DFT results

Calculations on an isolated slab with 8 metal-atom layers built from bulk P21/c HfO2 in the (110) orientation (1 NH3 adsorbed on each surface per 38 Å² cell) with r2SCAN+rVV10 (remark: not checked against measurements) yield a change from the bulk in the spacing between cation layers 1 and 2 (counted from the surface, mean of both faces) of -15.8 %, a change from the bulk in the spacing between cation layers 2 and 3 (counted from the surface, mean of both faces) of 6.9 %, a change from the bulk in the spacing between cation layers 3 and 4 (counted from the surface, mean of both faces) of -4.9 % and a change from the bulk in the spacing between cation layers 4 and 5 (counted from the surface, mean of both faces) of 2.8 %.
With r2SCAN + Boltzmann transport with a constant mean free path, we obtain for MoP4 in C2/c (geometry optimized at the r²SCAN level, axis convention a < c < b) (remark: this method missed its lab check; its Fermi surface is small, so slight doping could change this greatly; the bands' parts of the mean Hall coefficient nearly cancel, so unequal scattering could change even its sign) an apparent carrier density from the size of the mean Hall coefficient at 295 K of 0.132 ×10²² cm⁻³ and a Hall mobility at 295 K per nm of mean free path of 2.72 cm²/(V s).
Calculations on wurtzite AlN with compensating vacancies on 2.08% of the cation sites and compensating vacancies on 2.08% of the N sites (stress-free, Al47N47 cell, uniform polarization reversal through the layered hexagonal structure) with PBEsol (remark: not checked against measurements) yield a switching barrier of 145.7 meV per formula unit and an energy of the reversed state relative to the start, with the dopants left in place of -0.1 meV per formula unit.
With transition-state theory on r2SCAN+rVV10, we obtain for one H2O molecule in phosphosilicate glass (P/Si molar ratio 0.125, simulated as Si32P4O74) (closest guest–host pair H···O at 1.78 Å, in one cell's bottleneck, bounded by a ring of 8 Si, 1 P and 9 O and centred 2.15 Å from the nearest atom of the glass without the guest) (remark: not checked against measurements; the glass is a bond-switching model; may hold only below about 10^4 Pa; uncertain by an order of magnitude or more; a real film may be far more permeable) a log10 of the permeability in mol/(m s Pa) (that cell's, dilute gas, 25 °C) of -19.3.
Calculations on gaseous PtF2⁺ (quartet, cation of: platinum difluoride) with ωB97X-D3(BJ) yield a harmonic wavenumber (mode 1 of 4 in ascending order) of 164 cm-1, a harmonic wavenumber (mode 2 of 4 in ascending order) of 165 cm-1, a harmonic wavenumber (mode 3 of 4 in ascending order) of 766 cm-1 and a harmonic wavenumber (mode 4 of 4 in ascending order) of 812 cm-1.
With r2SCAN with half a core hole, we obtain for a random O atom in amorphous In-Ga-Zn-O (In:Ga:Zn = 10:1:1) (defectless) (remark: such values missed their lab check; a learned potential made the glass) a scatter (1σ) of the centroid of the O K-edge absorption (over 32 sites) of 0.33 eV, a centroid of the O K-edge absorption (over 528 to 548 eV, with 1 eV broadening, calibrated to ZnO's measured peak, mean over the 3 sites where it's bonded to 2 In and 1 Ga) of 538.43 eV, a centroid of the O K-edge absorption (over 528 to 548 eV, with 1 eV broadening, calibrated to ZnO's measured peak, mean over the 9 sites where it's bonded to 3 In) of 538.27 eV, a centroid of the O K-edge absorption (over 528 to 548 eV, with 1 eV broadening, calibrated to ZnO's measured peak, mean over the 5 sites where it's bonded to 3 In and 1 Ga) of 538.73 eV, a centroid of the O K-edge absorption (over 528 to 548 eV, with 1 eV broadening, calibrated to ZnO's measured peak, mean over the 4 sites where it's bonded to 3 In and 1 Zn) of 538.35 eV and a centroid of the O K-edge absorption (over 528 to 548 eV, with 1 eV broadening, calibrated to ZnO's measured peak, mean over the 8 sites where it's bonded to 4 In) of 538.38 eV.
Calculations on tetrakis(ethylmethylamido)hafnium adsorbed on a full inhibitor layer of acetylacetone (enol) (bound by Hacac → C5H7O2* + ½ H2; 2.7 per nm²) on bare (111) face of copper (in-plane cell area 1.48 nm²) with transition-state theory on rev-vdW-DF2//r2SCAN+rVV10 (remark: not checked against measurements; the inhibitors move aside, over an unknown barrier; with estimated vibrations) yield a Arrhenius activation energy of molecular desorption (250 °C) of 0.96 eV, a log10 of the rate constant of molecular desorption in s⁻¹ (150 °C) of 9.7 and a log10 of the rate constant of molecular desorption in s⁻¹ (250 °C) of 11.9.
With scalar-relativistic r2SCAN, we obtain for the Ne–Na pair (neutral atoms, isolated) (lowest potential curve found, separated-atom asymptote set to zero) (remark: not checked against measurements) an interaction energy (0.8 Å apart) of 83.24 eV, an interaction energy (0.9 Å apart) of 56.22 eV, an interaction energy (1 Å apart) of 35.07 eV, an interaction energy (1.1 Å apart) of 21.50 eV, an interaction energy (1.2 Å apart) of 13.17 eV and an interaction energy (1.3 Å apart) of 8.098 eV.
With r2SCAN, we obtain for an O atom (bonded to 2 In, 1 Ga and 1 Zn at 1.88 to 2.23 Å) in amorphous-phase InGaZnO4 (quenched structure 2, no defects) (remark: such values missed their lab check; a learned potential made the glass) a quadrupole coupling C_Q of ¹⁷O of -2.20 MHz and a field-gradient asymmetry η of 0.19.
Calculations on the reaction Ru(C2H5)Cp(CO)2* → Ru(C2H4)Cp(CO)2* + H* on Ru(0001) precovered with 3.8 NH per nm² (slab cell with a surface area of 1.59 nm²) with rev-vdW-DF2 yield a C-H distance in the transition state (breaking bond) of 1.57 Å, a magnitude of the transition state's imaginary frequency (rigid slab) of 980 cm-1, a net Bader charge on the adsorbate in the transition state of -1.07 e and a zero-point correction to the forward barrier of -0.19 eV.
Calculations on an interstitial H atom next to an interstitial H atom in corundum (Al2O3) (charge +2, C1 symmetry, local vibrational mode: the 3rd highest of 6, a bend or wag of H across its bond to O) with r2SCAN yield a share of the mode's kinetic energy (on one of the defect's two H) of 0.86, a share of the mode's kinetic energy (on the other of the defect's two H) of 0.09, a share of the mode's kinetic energy (on an O 0.99 Å from the defect's H) of 0.03 and an angle of the motion from the c axis (for one of the defect's two H) of 56 degrees.
Calculations on Sb on Si's site in 4H-SiC in P63mc (4H polytype, hexagonal (h) Si site, charge +1, no free-carrier scattering, 1e20 defects/cm³, averaged over directions) with HSE06 (partly with r2SCAN force constants) + T-matrix and Boltzmann transport (remark: the same calculation in r2SCAN missed its lab check on dopants that give free carriers; the defect's scattering is probably a little low; from a small supercell, whose images affect the defect strongly) yield a lattice thermal conductivity at 300 K (with only the defect's force-constant change) of 399 W/(m K).
With ωB97M-V/SMD//B3LYP-D4, we obtain for the third transition state in the aqueous cleavage of the Si-Ge bond of Si(GeH3)(OH)2-GeH3 (a cluster model of SiGe) by HF with HCl (3 further explicit waters, etchant at 1 mol/L, its parts already together, associative path; at this point: 2 H transfers) an intrinsic atomic orbital charge on the central Si of 1.60 e and an intrinsic atomic orbital charge on the leaving Ge of -0.17 e.
Calculations on a single Ir adatom on two layers of pseudomorphic Cu on Ir(111) with transition-state theory on r2SCAN+rVV10 (remark: not checked against measurements; the adatom is metastable, as it's lower once it enters or rearranges the surface; it's partly embedded in the top layer; the program warned about an electronic state; the added element's arrangement is assumed; the prefactor is assumed, and may be tenfold off; only a scale, as the barrier is under 3 kT) yield a rate per path of exchange with a surface atom (25 °C) of 1.8e+12 s⁻¹, a rate per path of exchange with a surface atom (100 °C) of 2.9e+12 s⁻¹, a rate per path of exchange with a surface atom (250 °C) of 5.4e+12 s⁻¹ and a rate per path of exchange with a surface atom (400 °C) of 8.1e+12 s⁻¹.
With CCSD(T)//ωB97X-D3(BJ), we obtain for the gas-phase dissociation SnH2Et2 → SnHEt2 + H (remark: not checked against measurements) a bond dissociation energy at 0 K of 3.23 eV.
With B2GP-PLYP-D3(BJ)//ωB97X-D3(BJ), we obtain for the gas-phase ion-pair formation e⁻ + SnMe2(OMe)2 → SnMe(OMe)2⁺ + CH3⁻ + e⁻ (remark: not checked against measurements) a thermochemical threshold energy at 0 K of 9.81 eV.
With ωB97M-V//r2SCAN+rVV10, we obtain for the reaction Y* + F* + Sn(acac)2(g) → Y(acac)* + SnF(acac)(g) at a top Y atom (originally bonded to 8 F) on YF3 surface with (010) orientation (1.66 nm² slab cell) (remark: not checked against measurements) a reaction energy of the ligand's uptake of -0.33 eV.
Calculations on thermal ALD of NiSi2 on Si-terminated NiSi2(111) from Ni(CO)4, then SiH4, then H2 (doses: 10 Pa for 2 s then 100 Pa for 10 s then 100 Pa for 10 s, with 5 s purges) with a mean-field microkinetic model on rev-vdW-DF2 (worse than guessing on published processes) (remark: this model missed its lab check; growth from the precursor alone may be false; the model has no sink for the precursor's carbon, so any that stays limits growth; saturation is unsure, as dense layers rebuild the surface; no growth of NiSi2, with solid SiO2 favoured; that may be false, as this functional puts deposition too far uphill) yield a net Ni growth per cycle (100 °C) of 0.00 atoms/nm² and a net Si growth per cycle (100 °C) of 0.00 atoms/nm².
Calculations on gaseous Ti(OMe)3(SMe)⁻ (doublet, anion of: (methanethiolato)trimethoxotitanium) with ωB97X-D3(BJ) yield a highest Hirshfeld spin population on one methoxo ligand of 0.05 and a Hirshfeld spin population on the methanethiolato ligand of 0.05.
With r2SCAN+rVV10, we obtain for Pd adatom on a free-standing 1H-MoSe2 monolayer containing a single top-layer Se vacancy (adsorbed from above) (remark: this method missed its lab check) a height above the sheet's mid-plane of 1.84 Å.
With r2SCAN+rVV10//rev-vdW-DF2, we obtain for the reaction N2* → 2 N* on Rh(111) precovered with 7.0 Cl per nm² (1.01 nm² cell) (remark: the same calculation in rev-vdW-DF2 missed its lab check on clean surfaces' barriers; the layer rearranges into a higher form than its reference, and a lower one may exist; the slab's lower magnetic state isn't used; it binds differently on the clean surface) an energy of the transition state less that on the clean surface, both relative to the gas of 1.76 eV.
With r2SCAN, we obtain for a substitutional Ta impurity at the W site in W2N in I41/amd a Bader charge of Ta of 1.36 e, a magnetic moment of Ta of 0.0 μB, a relaxation volume of 1.7 Å³ and a shortest Ta-N distance of 2.14 Å.
Calculations on the reaction Si-H + HF → Si-F + H2 of one molecule with one Si-H bond in amorphous Si44N62H26 (a model of SiN:H at 20 at.% H concentration) (single 1.47 Å bond chosen as typical, d(Si–H) = 1.47 Å and d(Si–N) = 1.72, 1.75, 1.85 Å at the attacked Si, leaving H coordinated to 1 Si) with r2SCAN+rVV10 (remark: this method missed its lab check on reaction energies; the glass is a bond-switching model) yield a reaction energy (from the free gas and the empty glass, with the by-product removed to the gas, negative if favourable) of -1.42 eV.
Calculations on rock salt-type AlN:Sc (50% of cations) (zero pressure, one Al24Sc24N48 SQS) with PBEsol (remark: the same calculation in HSE06 missed its lab check) yield a calculated band gap (counting any defect levels) of 0.78 eV.